Simulation summary

1. MgLa2Zn4In3 (C222, #21), Pb(In) defect (4-fold site), site fraction 1/9: SevenNet-l3i5 (machine-learned potential) ΔE_sub 0.35 eV
2. MgSe2 (Pnnm, #58), Vac(Mg)[0] defect, supercell of 24 atoms, under selenium-rich conditions: PBEsol+D3(BJ) (remark: doubtful: it includes the strain energy of another functional's geometry) formation energy E_f 2.00 eV
3. Sn3Ge5Se5Te3 (Cm): r2SCAN+rVV10 unit-cell parameter a 9.322 Å, cell length b 8.082 Å, cell parameter along the c axis 12.31 Å
4. AsNbO4 (P-1, #2): HSE06+D3(BJ) theoretical widest band gap in the vicinity of the Fermi level 3.812 eV, theoretical ε(lowest unoccupied) − ε(highest occupied) 3.812 eV
5. La2Pd4InAl (P-3m1), (10-10) surface, 3.9 Å film: WC DOS near EF (about ±0.2 eV) 0.778 states/eV per atom
6. TiTaMo2 (1 1 0) (P4mm, #99), thickness t = 8.9 Å: HSE06 theoretical VBM–CBM gap 0.00 eV
7. CoCuSn4 (P4/mmm, #123): r2SCAN unit-cell parameter a 4.431 Å, cell parameter along the c axis 6.269 Å, theoretical density 8.058 g/cc, average nearest-neighbor distance 2.696 Å, minimum interatomic distance 2.686 Å
8. InAlSeS (Pnma, #62): r2SCAN+rVV10 enthalpy of formation -0.84 eV atom⁻¹
9. BaLaCuS3 (0 1 0) (P2_1/m, #11), thickness t = 8.1 Å: HSE06 conduction band minimum below the vacuum level 2.32 eV
10. Na2TiTeO6 (11-20) (R-3, #148), thickness t = 5.4 Å: r2SCAN valence band maximum below the vacuum level 6.31 eV
11. B3NPAs (Cm, #8): GFN1-xTB (tight binding) DOS near EF (about ±0.4 eV) 0.121 states/eV per atom
12. CsInBiH (11-20) (P3m1, #156), thickness t = 4.8 Å: HSE06 conduction band minimum below the vacuum level 2.28 eV
13. K2MgZrSeS3 (Pm, #6): r2SCAN polycrystalline shear modulus in the Voigt-Reuss-Hill approximation 29.47 GPa, E_Hill 73.50 GPa, mixing energy relative to K2MgZrS4 and K2MgZrSe4 in the P2/m structure 1.682 meV atom⁻¹, νH 0.247, longitudinal wave velocity of the polycrystalline aggregate 5.229 km s⁻¹, S-wave velocity of the polycrystalline material 3.031 km s⁻¹
14. CaMg2P2O8 (P-3, #147): PBEsol cell volume per atom 13.4 Å^3/atom
15. Mg4Pd3Au (R-3m, #166), Pd(Au)[0] defect, supercell of 32 atoms: HISS DOS near EF (about ±0.4 eV) 0.283 states/eV per atom
16. trirutile-type magnesium ditantalate, Te(Mg) defect, site fraction 1/4: HLE16 total spin magnetic moment of the cell 1.996 Bohr magnetons, largest local spin magnetic moment μ_spin 0.596 Bohr magnetons
17. wurtzite indium mononitride, W(In) defect, site fraction 1/18: r2SCAN (remark: doubtful) ΔE_sub 1.11 eV
18. TiAgIn, (11-20) film, t ≈ 9 Å, outermost Ag atoms replaced with Au: HSE12s theoretical VBM–CBM gap 0.00 eV
19. Zr3Co (Cmcm, #63): r2SCAN+rVV10 DOS near EF (about ±0.4 eV) 1.124 states/eV per atom
20. hexagonal Ni3Sn, Li(Sn) defect, site fraction 1/6: r2SCAN ΔE_sub 1.11 eV
21. La5Y3S8 (R-3m, #166), Sr(La) defect (site 1 of 3), site fraction 1/10: r2SCAN+D3(BJ)-ATM ΔE_sub 0.18 eV
22. Fe11Si (Cmmm), (010) surface, 11.8 Å film: HSE06 (remark: doubtful: it includes the strain energy of another functional's geometry) E_surf 2.31 J/m^2
23. Sc2CuSe (Cmcm), (010) surface, 10.5 Å film: HSE06 work function 3.51 eV
24. Cs2NbOCl5 (I4mm, #107), Se(Cl) defect (site 1 of 2), site fraction 1/20: r2SCAN+rVV10 total spin magnetic moment of the cell 1 Bohr magnetons, largest local spin magnetic moment μ_spin 0.668 Bohr magnetons